Crystal  Case  Functional  Remark  Result
free-standing slab model of the anatase (I41/amd) TiO2 (101) surface containing 6 cation layers  2×1 cell, bare, doped with 1 Ta for Ti and 1 N for O per 39 Å² cell, dopants in the outermost cation layer  one-shot HSE06 on r2SCAN+rVV10 orbitals and geometries  not checked against measurements  solution energy (taking up monoclinic TaON and giving off rutile TiO2) 0.173 eV per Ta
a free-standing (101) film of 6 cation layers cut from tetragonal (P42/nmc) Hf0.5Zr0.5O2  indexed on a 3.6 × 3.6 × 5.2 Å cell, Hf and Zr in alternate planes, bare, doped with 1 Ta for Hf and 1 N for O per 45 Å² cell, dopants in the second cation layer  r2SCAN+rVV10  not checked against measurements; the doped film is only metastable  solution energy, taking up monoclinic TaON and giving off monoclinic HfO2 0.273 eV per Ta; Δ(E_vac,near − E_vac,far) on doping (faces near to and far from the dopants) -1.11 eV